First-principles data

Q: What does r2SCAN meta-GGA give for Hf_La-Al_La in hexagonal lanthanum sesquioxide in P-3m1 (in the q = -1 charge state) (remark: such values missed their lab check, which had only other elements)?
A: The initial-state La 3d BE shift vs. the perfect crystal (avg. of 2 atoms, 3.3 Å from defect center) is -0.06 eV, the initial-state La 3d BE shift vs. the perfect crystal (avg. of 2 atoms, 3.4 Å from defect center) is 0.03 eV, the La 3d binding energy shift relative to defect-free bulk in the initial-state approximation (single atom 4.3 Å from the defect centre) is -0.23 eV and the La 3d binding energy shift relative to defect-free bulk in the initial-state approximation (single atom 4.7 Å from the defect centre) is 0.13 eV.